| crystal | symmetry | functional | formation energy [eV/atom] |
|---|---|---|---|
| KCdCO3H | #187 | SevenNet-l3i5+D3(BJ) (machine-learned potential) | -1.2 |